First-principles data

We ran r²SCAN+rVV10 on a two-dimensional structure of CoC4N2H4Cl2 (remark: doubtful: the run may have ended in a false, metastable or unconverged electronic or spin state) and found that its CBM depth below vacuum is 4.87 eV.